the gas-phase dissociation HfF2(OH) → HfF2 + OH by B2GP-PLYP-D3(BJ)//ωB97X-D3(BJ) (remark: not checked against measurements; the spin-orbit correction may lower a closed shell slightly too much) -> bond strength (BDE, 0 K) 5.57 eV
m-phase ZrO₂ (P21/c) with a germanium content of 6.25% of all cations, in-plane cell vectors of the polar phase's (111) plane scaled by +3% biaxial strain, own orientation of lowest energy, one special quasi-random Zr₃₀Ge₂O₆₄ cell by r²SCAN+rVV10 (remark: not checked against measurements) -> direction-averaged clamped-strain static permittivity 21.4, strain-clamped static relative permittivity normal to the film, long axis at about 55° and twofold axis at about 55° to the normal, which lies in the obtuse angle 21.1, average high-frequency dielectric constant ε_∞ 4.97, minimum principal static dielectric constant (clamped, constant strain) 17.5, median principal value of the static relative permittivity tensor, constant strain 22.2, highest principal static relative permittivity at constant strain 24.5